Calculated properties

Compound  Symmetry  Functional  Result
Sr₂HfGeO₆  P4/mmm  r²SCAN shifted to the HSE06 gap  refractive index in the long-wavelength limit 1.95; optical permittivity ε_opt 3.80; refractive index n (λ = 589 nm) 1.98; long-wavelength birefringence 0.014; optical birefringence at 589 nm 0.015; reciprocal dispersive power 43
YZn3Sb3  P63/mmc  r²SCAN+rVV10  E_f -0.39 eV/atom
ReGaSi  P4/nmm  DFT (r2SCAN)  average Bader charge of Re -0.74 e; average Bader charge of Ga 0.27 e; average Bader charge of Si 0.47 e
RbFeUS₃  Cmcm  DFT (r2SCAN)  mean Rb Bader volume 27.9 Å³; mean Fe Bader volume 13.0 Å³; mean U Bader volume 19.6 Å³; mean S Bader volume 30.6 Å³
LaRhZn  Pnma  DFT (r2SCAN)  mean La Bader volume 21.5 Å³; mean Rh Bader volume 23.5 Å³; mean Zn Bader volume 16.6 Å³
AuNbS2  P63/mmc  DFT (r2SCAN)  main component V_zz of the EFG tensor at Nb -5.96 ×10²¹ V/m²; Nb quadrupolar asymmetry parameter η_Q 0.00; Nb quadrupolar coupling constant C_Q (absolute value) 46.1 MHz; highest ν_NQR(Nb) 7.68 MHz; main component V_zz of the EFG tensor at S 5.38 ×10²¹ V/m²; S quadrupolar asymmetry parameter η_Q 0.00
Pd₂AgAl₈  C2/m  DFT (r2SCAN)  main component V_zz of the EFG tensor at Pd -2.63 ×10²¹ V/m²; Pd quadrupolar asymmetry parameter η_Q 0.42; Pd quadrupolar coupling constant C_Q (absolute value) 41.9 MHz; highest ν_NQR(Pd) 12.2 MHz; main component V_zz of the EFG tensor at Ag 2.95 ×10²¹ V/m²; Ag quadrupolar asymmetry parameter η_Q 0.68
CuPO₄  Cc  r²SCAN+rVV10  average Bader charge of Cu 1.42 e; average Bader charge of P 3.85 e; average Bader charge of O -1.32 e
Sc2Pd4GaAl  P-3m1  DFT (r2SCAN)  lightness (L*) 68; a* 9; color parameter b* -8; CIELAB chroma C* 12
La₂MnZrS₆  P2₁/c  DFT (r2SCAN)  main component V_zz of the EFG tensor at La -8.53 ×10²¹ V/m²; La quadrupolar asymmetry parameter η_Q 0.29; La quadrupolar coupling constant C_Q (absolute value) 42.5 MHz; highest ν_NQR(La) 9.03 MHz; main component V_zz of the EFG tensor at Mn 2.20 ×10²¹ V/m²; Mn quadrupolar asymmetry parameter η_Q 0.57
RhPdAuSn  Pmmm  DFT (r2SCAN)  stiffness coefficient c11 223 GPa; stiffness coefficient c12 165 GPa; stiffness coefficient c13 147 GPa; stiffness coefficient c22 241 GPa; stiffness coefficient c23 123 GPa; stiffness coefficient c33 224 GPa
MgTl₂Pb  P4/nmm  hybrid DFT (HSE06)  calculated energy gap 0.00 eV
NaAgBrCl  P6̄m2  r²SCAN+rVV10  electron DOS effective mass 0.31 mₑ; 300 K effective density of conduction-band states N_C 4.2e+18 per cm³; energy separation to the next conduction band 3.06 eV; m_h 1.0 mₑ; density of states effective mass of holes 3.1 mₑ; effective density of states for holes at T = 300 K 1.4e+20 per cm³
CaLaNi₄Si₂  P6̄m2  DFT (r2SCAN)  main component V_zz of the EFG tensor at Ca -3.49 ×10²¹ V/m²; Ca quadrupolar asymmetry parameter η_Q 0.00; Ca quadrupolar coupling constant C_Q (absolute value) 3.44 MHz; highest ν_NQR(Ca) 0.737 MHz; main component V_zz of the EFG tensor at La -19.8 ×10²¹ V/m²; La quadrupolar asymmetry parameter η_Q 0.00
La₂SbTe  R3̄m  r²SCAN+rVV10  ε′(633 nm) 8.5; imaginary part of the relative permittivity at 633 nm 4.9
Ba₃Cu₁₁  Immm  DFT (r2SCAN)  imaginary dielectric function ε_2 (interband only) at 3 eV 8.4; imaginary dielectric function ε_2 (interband only) at 5 eV 4.3